First-principles data

Within GGA-PBEsol, Pt$_{\mathrm{Pd}}$ (site 1 of 2) in NaPd$_{3}$ (I4/mmm) (1 of 24 replaced) (remark: doubtful) is found to have a density of states within about 0.4 eV of the Fermi level of 0.905 states/eV per atom. ordered Ta$_{1.5}$Nb$_{0.5}$O$_{5}$ (Cm) was studied in SevenNet-l3i5 (machine-learned potential), where its formation energy equals -2.76 eV/atom. Within GGA-PBEsol, NiCo2SiGe (P3m1) is found to have a lattice constant a of 3.788 Å, a lattice constant c of 4.840 Å, a density of 7.655 g/cm³, a mean distance to the nearest neighbour of 2.325 Å and a shortest distance between two atoms of 2.194 Å. Within SCAN, C$_{\mathrm{N}}$ in WC-type VN (P$\bar{6}$m2) (5.56% C doping) (remark: doubtful) is found to have a density of states within about 0.4 eV of the Fermi level of 0.236 states/eV per atom. The (100) surface of MoSi2-type FeAl$_{2}$ (I4/mmm) (4.5 Å thick film) was studied in GGA-PBEsol (remark: doubtful), where its mean distance to the nearest neighbour equals 2.485 Å, its distance between the film's outermost nuclei equals 2.985 Å and its shortest distance between two atoms equals 2.405 Å. Within DFT-LDA, CdPb$_{2}$Cl$_{6}$ (P$\bar{3}$1m) is found to have a volume of 26.6 Å³/atom. Within GGA-PBEsol, ordered K$_{0.25}$Rb$_{0.75}$NaTe (P$\bar{4}$3m) (remark: doubtful: the cell and its end members may not have kept one structure) is found to have an energy of mixing from RbNaTe and KNaTe in the F-43m structure of 1.027 meV/atom. Within revTPSS, a sheet of Bi2Sb2S3Te3 (remark: doubtful) is found to have an electron affinity of 5.10 eV. Within vdW-DF, the (001) surface of rock-salt TiN (Fm-3m) (16.8 Å film) is found to have a work function of 2.80 eV. Experiment gives TiN (Fm-3m) a work function of 4.6 eV. Within HSE06 hybrid DFT, a 2D sheet of Bi$_{3}$SbTe$_{4}$Se$_{2}$ is found to have a calculated band gap of 1.16 eV. Li2ClBr (P4/mmm) was studied in HSE06@PBE, where its calculated widest gap near the Fermi level equals 6.638 eV and its calculated gap between filled and empty levels equals 6.638 eV. A sheet of WMoS2Se2 (Cm) (1 layer) was studied in r2SCAN+D3(BJ) (remark: doubtful), where its electron affinity equals 3.66 eV.